compound  space group  case  method  remark  defect formation energy [eV]
tetragonal BSbO4  I-4, no. 82  neutral B vacancy (VB), 24-atom simulation cell, with respect to the elemental phases  LDA  doubtful: it includes the strain energy of another functional's geometry  11.31
monoclinic Si5GeN8  Pm, no. 6  neutral native Ge interstitial (Ge(i)), 28-atom simulation cell, with respect to the elemental phases  MACE-MPA-0 (machine-learned potential)  -  4.05